| crystal | case | method | remark | E_seg,min (from a substitutional site in bulk IrAl, negative if bound) [eV] |
|---|---|---|---|---|
| substitutional Al on the Ir site at the Σ3 (111)[1-10] symmetric tilt grain boundary of CsCl-type IrAl | boundary-plane supercell of 0.62 nm² containing one antisite atom | RPBE | not checked against measurements | -1.65 |